- an N vacancy near the interface of SiO2 on Si3N4, 3.6 Å into the amorphous Si3N4 from interface 2, at a site bonded to 3 Si: HSE06 (remark: one site in one model; this method missed its lab check) vertical level above valence band of amorphous Si3N4 (charge 0 to -1) 4.12 eV, relaxation energy after the vertical transition (charge 0 to -1) 1.20 eV, vertical level above valence band of amorphous Si3N4 (charge -1 to 0) 1.41 eV, relaxation energy after the vertical transition (charge -1 to 0) 1.51 eV, mass-weighted displacement ΔQ between the charge states (0/-1) 3.8 amu^½ Å